| Formula | Symmetry | System | Method | Remark | Computed smallest direct gap [eV] | experiment |
|---|---|---|---|---|---|---|
| monoclinic Mg2GeSi2O8 | C2/m, #12 | - | HSE06 | - | 5.264 | - |
| tetragonal K2HgGeSe4 (100) surface | I-42m, #121 | 11.9 Å film | vdW-DF3-opt1 | - | 1.655 | - |
| orthorhombic Cd3S2Se (010) surface | Fdd2, #43 | 6.3 Å film | HSE06 | - | 2.606 | - |
| monoclinic Mo2S2SeTe | Cm, #8 | 2D slab, 2 layers | HSE06+D3 | - | 1.356 | - |
| orthorhombic TiSiC2 (010) surface | Pmc21, #26 | 11.9 Å film | HSE06 | - | 1.100 | - |
| rhombohedral Hg3ZnSe2Te2 (11-20) surface | R3m, #160 | 8.8 Å film | HSE06 | - | 1.521 | - |
| monoclinic In5N2P3 | Cm, #8 | - | HISS | - | 0.423 | - |
| monoclinic potassium sodium thorium oxide K2Na2ThO4 | C2/m, #12 | - | HSE06 | - | 3.323 | - |
| orthorhombic thallium copper tin selenide Tl2Cu2SnSe4 | Fmm2, #42 | - | HISS | - | 1.199 | - |
| wolframite-type gallium tantalate (010) surface | - | 5.6 Å film | HSE06 | doubtful: the cells may differ in a second way, such as a distortion that only some of them made, so their differences needn't come from the stated change | 5.480 | - |
| Lu2O3 | R-3c | - | HSE03 | - | 5.624 | Lu2O3 (Ia-3): band gap = 5.5 eV |
| tetragonal magnesium gold gallium selenide Mg2AuGaSe4 (100) surface | I-42m, #121 | 14.8 Å film | SG4 | - | 1.261 | - |